Computed values

- a-SiO2 slab with 4.1 surface OH per nm², reaction [C11H19O2]* + Mo(CO)6 → [C11H19O2]Mo(CO)5* + CO at a full inhibitor layer of 2,2,6,6-tetramethyl-3,5-heptanedione (enol) (bound by Hthd + OH* → C11H19O2* + H2O; 1.4 per nm²), less one molecule per cell,, 1.45 nm² periodic slab, gas held at 10 Pa: transition-state theory on HSE06-D3(BJ)//r2SCAN+rVV10 (remark: not checked against measurements; from a constrained structure, not a true saddle; one patch of a glass that a learned potential made; other bonds change too; the slab has a lower form; with estimated vibrations) log10 of the net rate per site in s⁻¹, ignoring competing reactions (150 °C) -24.9, log10 of the net rate per site in s⁻¹, ignoring competing reactions (250 °C) -20.2, log10 of the net rate per site in s⁻¹, ignoring competing reactions (350 °C) -17.0